Computed values

Task: estimate the r2SCAN result for ZnV2C in R3m, rhombohedral (remark: metallic, and in good metals electrons carry most of the heat).
Answer: K/G 1.73, longitudinal elastic wave velocity (vl) 6.97 km s⁻¹, sound velocity vT (shear mode) 3.98 km s⁻¹, mean sound speed 4.43 km s⁻¹, ΘD 579 K and glass limit of κ_lat 1.6 W/(m K)

Task: estimate the r2SCAN result for SnMg4Ba2Ge3 in P-4m2, tetragonal.
Answer: Bader partial charge averaged over Ba sites 1.20 e, Bader partial charge averaged over Mg sites 1.48 e, Bader partial charge averaged over Sn sites -1.46 e and Bader partial charge averaged over Ge sites -2.28 e

Task: estimate the r²SCAN+rVV10 result for ZnBaCl4 in Pbcn, orthorhombic.
Answer: electron occupation of the 5p subshell per barium atom 6.0, occupied Ba 5p band center relative to the valence band maximum -10.59 eV, electron occupation of the 3d subshell per zinc atom 10, occupied Zn 3d band center relative to the valence band maximum -4.81 eV, electron occupation of the 3p subshell per chlorine atom 5.7 and occupied Cl 3p band center relative to the valence band maximum -1.29 eV

Q: What does r2SCAN give for TiZr3N4 in R-3m, rhombohedral?
A: The imaginary dielectric function ε2 (interband only) at 3 eV is 1.1 and the imaginary dielectric function ε2 (interband only) at 5 eV is 5.3.

Q: What does r²SCAN+U+rVV10 give for Tl2MnF5·H2O in Cmcm, orthorhombic?
A: The net spin moment is 0.00 Bohr magnetons per atom.

Task: estimate the r²SCAN+rVV10 result for HfPu2Rb2Se6 in C2/m, monoclinic.
Answer: average volume per atom 32.3 Å^3/atom

Q: What does r²SCAN+rVV10 shifted to the HSE06 gap give for C13H12N4O7 in P-1, triclinic?
A: The refractive index at 589 nm in a direction 43° from the b axis is 1.50, the refractive index at 10° from [001] at a wavelength of 589 nm is 2.06 and the n(589 nm) at 33° from the a axis is 2.27.

Task: estimate the r2SCAN result for Ti10Sb7 in P-31m.
Answer: imaginary dielectric function ε2 (interband only) at 0.5 eV 69, imaginary dielectric function ε2 (interband only) at 0.75 eV 53, imaginary dielectric function ε2 (interband only) at 1 eV 41, imaginary dielectric function ε2 (interband only) at 1.25 eV 31, imaginary dielectric function ε2 (interband only) at 1.5 eV 22 and imaginary dielectric function ε2 (interband only) at 2 eV 15

Task: estimate the r2SCAN result for MoRuZn in I4mm.
Answer: imaginary dielectric function ε2 (interband only) at 0.5 eV 35, imaginary dielectric function ε2 (interband only) at 0.75 eV 28, imaginary dielectric function ε2 (interband only) at 1 eV 27, imaginary dielectric function ε2 (interband only) at 1.25 eV 32, imaginary dielectric function ε2 (interband only) at 1.5 eV 38 and imaginary dielectric function ε2 (interband only) at 2 eV 23

Task: estimate the r2SCAN result for SrPd4Ag in F-43m.
Answer: B0 108 GPa

Q: What does HSE06 give for LiNaP2O6 in C2/c, monoclinic?
A: The theoretical smallest valence-to-conduction band separation at the same k-point is 7.80 eV and the theoretical fundamental gap including spin–orbit effects is 7.66 eV.

Q: What does r2SCAN give for NiZr4 in C2/m, monoclinic?
A: The DOS(EF) is 1.04 per eV per atom.